1. atomic N adsorbed on Ni/Si-terminated NiSi(111): RPBE//rev-vdW-DF2 (remark: the same calculation in rev-vdW-DF2 missed its lab check) ΔE_form (ref. NH₃(g) and H₂(g)) 0.52 eV
2. dissociation of adsorbed Si₂ into 2 adsorbed Si atoms on Al/Ir-terminated IrAl(110): harmonic transition-state theory on rev-vdW-DF2 (remark: this method missed its lab check on barriers; the saddle is mainly another motion than the bond's breaking) log10 of the forward rate coefficient in s⁻¹ at 200 °C 12.0, log10 of the forward rate coefficient in s⁻¹ at 300 °C 12.1, log10 of the forward rate coefficient in s⁻¹ at 400 °C 12.2, log10 of the backward rate constant in site⁻¹ s⁻¹ at 300 °C and unit coverages 5.5
3. reaction MoH2Cp2* + H* → MoHCp2* + H2* on Mo(111): RPBE//rev-vdW-DF2 (remark: this method puts whole depositions too far uphill) reaction energy for separately adsorbed reactants and products -0.70 eV
4. the reaction WCl6* + Si* → WCl5* + SiCl* on Si-terminated tetragonal WSi2(112): harmonic transition-state theory on r2SCAN+rVV10//rev-vdW-DF2 (remark: the same calculation in rev-vdW-DF2 missed its lab check on barriers) log10 k_fwd (s⁻¹ per site, unit coverages) at 200 °C 4.5, log10 k_fwd (s⁻¹ per site, unit coverages) at 300 °C 6.0, log10 k_fwd (s⁻¹ per site, unit coverages) at 400 °C 7.0, log10 of the backward rate constant in site⁻¹ s⁻¹ at 300 °C and unit coverages -2.5